Computed values

According to hybrid DFT (HSE06), interstitial Ni in monoclinic HfO2 [P21/c] (charge -1, spin 1/2, about C1 symmetry, nucleus: Hf with 7 O at 2.04 to 2.29 Å, 4.24 Å from the atom with the most spin) (remark: this charge is never the stable one) has a net spin within the atom's Voronoi cell of 0.021 electrons, a s-orbital spin population in the atom's PAW sphere of 0.001 electrons, a net p-electron spin within the atom's projector augmented-wave sphere of 0.001 electrons and a d-projected spin magnetization within the atom's PAW sphere of 0.021 electrons.

At the PBEsol on HSE06 geometries level, interstitial Tc in diamond cubic Si [Fd-3m] (charge -1, spin 1, about Td symmetry, nucleus: Si with 4 Si at 2.36 Å, 6.08 Å from the atom with the most spin, mean of 24 alike) (remark: sensitive to the k-mesh) shows a net spin within the atom's Voronoi cell of 0.007 electrons.

At the r²SCAN on HSE06 geometries level, As on the N site in β-silicon nitride [P6$_{3}$/m] (charge +1, spin 1/2, on the N site with 3 Si at a mean 1.73 Å, about C3h symmetry, nucleus: Si with 4 N at 1.72 to 1.74 Å, 4.39 Å from the atom with the most spin, mean of 6 alike) (remark: this charge is never the stable one) shows a net spin within the atom's Voronoi cell of 0.001 electrons.

According to DD-PBE0 on HSE06 geometries, a defect pair of a C vacancy and Al on the Si site in 4H-silicon carbide (4H polytype, charge -2, spin 1/2, on the hexagonal site of Si and the quasi-cubic site of C, about Cs symmetry, nucleus: Si with 4 C at 1.87 to 1.90 Å, 3.13 Å from the atom with the most spin, mean of 2 alike) has a net spin within the atom's Voronoi cell of 0.014 electrons.

At the DD-PBE0 on HSE06 geometries level, Ge on the Hf site in zircon-type hafnium silicate (charge -1, spin 1/2, about C2v symmetry, nucleus: Hf with 8 O at 2.10 to 2.26 Å, 6.59 Å from the atom with the most spin, mean of 4 alike) (remark: this charge is never the stable one) shows a net spin within the atom's Voronoi cell of 0.001 electrons.

At the PBEsol on HSE06 geometries level, a defect pair of an In vacancy and Hf on the In site in monoclinic IGZO (InGaZnO$_{4}$) [P2/m] (Ga and Zn ordered in rows, charge -1, spin 1/2, on the In site with 6 O at a mean 2.19 Å and the In site with 6 O at a mean 2.19 Å, about C1 symmetry, nucleus: In with 6 O at 2.13 to 2.21 Å, 5.06 Å from the atom with the most spin) shows a net spin within the atom's Voronoi cell of 0.000 electrons.

According to r²SCAN on HSE06 geometries, a defect pair of F on the O site and B on the Si site in quartz (silica) [P3$_{2}$21] (charge -1, spin 1/2, about C1 symmetry, nucleus: Si with 3 O at 1.65 Å, with the most spin) (remark: this charge is never the stable one) has a net spin within the atom's Voronoi cell of 0.629 electrons.

At the r²SCAN on HSE06 geometries level, a defect pair of the F interstitial and a Ge vacancy in zinc-blende Si$_{0.5}$Ge$_{0.5}$ (an ordered alloy, charge -2, spin 1/2, about Cs symmetry, nucleus: Si with 4 Ge at 2.39 to 2.41 Å, 2.39 Å from the atom with the most spin, mean of 2 alike) shows a net spin within the atom's Voronoi cell of 0.028 electrons.

According to r²SCAN on HSE06 geometries, the vacancy in germanium (Ge) (at the measured lattice, charge -2, spin 1, about C3v symmetry, nucleus: Ge with 3 Ge at 2.49 to 2.51 Å, with the most spin, mean of 3 alike) (remark: the ground state is unsure; probably depends on the cell's size; sensitive to the k-mesh) has a net spin within the atom's Voronoi cell of 0.204 electrons.

At the r²SCAN on HSE06 geometries level, O on N's site next to a vacancy of N in Si2N2O [Cmc21] (charge -1, spin 1/2, about C1 symmetry, nucleus: Si with 1 O at 1.65 Å, 2 N at 1.75 to 1.77 Å and 1 Si at 2.25 Å, 2.25 Å from the atom with the most spin) shows a net spin within the atom's Voronoi cell of 0.071 electrons.

According to PBEsol on HSE06 geometries, La on Hf's site in HfZrO4 [Pc] (polar orthorhombic phase, Hf and Zr in alternate (001) planes, charge +1, spin 1, about C1 symmetry, nucleus: Hf with 7 O at 2.02 to 2.25 Å, 7.2 Å from the atom with the most spin) (remark: a lower, rearranged state exists; the defect's images may have set the spin's place) has a net spin within the atom's Voronoi cell of -0.008 electrons.

At the PBEsol on HSE06 geometries level, the C interstitial in gallium arsenide (GaAs) (charge 0, spin 1, about Cs symmetry, nucleus: Ga with 4 As at 2.41 to 2.44 Å, 3.52 Å from the atom with the most spin, mean of 2 alike) shows a net spin within the atom's Voronoi cell of 0.051 electrons.